Within GGA-PBEsol, the (101) tetragonal Zr4ZnSb surface (space group P4/mcc, tetragonal) (6.5 Å thin film) is found to have a specific surface energy of 1.64 J m⁻².
The (100) surface of LaPdZnGe2 (space group I-4m2) (4.2 Å film) was studied in GGA-PBEsol, where its specific surface energy equals 1.30 J m⁻².